## triclinic Cs2PtGe2 (cesium platinum germanide) [P-1]
r²SCAN+rVV10 results
formation enthalpy: -0.29 eV/atom

## Rb2LaPd5As2 [I4/mmm]
r2SCAN results
formation enthalpy: -0.67 eV/atom

## Na2Li9Ti19WB48 [P6/mmm]
r2SCAN results
formation enthalpy: -0.86 eV/atom

## tetragonal Cu2AgSbTe4 [I-42m]
r²SCAN+rVV10 results
formation enthalpy: -0.05 eV/atom

## LiFeSiO4 [Pnma]
HSE06 results
formation enthalpy: -2.37 eV/atom

## tetragonal Ta2VO6 (tantalum vanadium oxide) [P42/mnm]
r²SCANh results
formation enthalpy: -3.05 eV/atom

## tetragonal Ti3CuAu2 intermetallic [P4/nmm]
r2SCAN results
formation enthalpy: -0.36 eV/atom

## Sc2GeS [P4/nmm]
r2SCAN results
formation enthalpy: -1.47 eV/atom

## rhombohedral Li3In3Rh4F24 (lithium indium rhodium fluoride) [R-3]
PBEsol results
formation enthalpy: -2.08 eV/atom

## triclinic MoBi23As8Te24 [P1]
r²SCAN+rVV10 results
formation enthalpy: -0.12 eV/atom

## Li13Zn11N12 [P1]
r2SCAN results
formation enthalpy: -0.39 eV/atom

## monoclinic W2Ta2Sc3RbO16 [C2/c]
HSE06 results
formation enthalpy: -2.92 eV/atom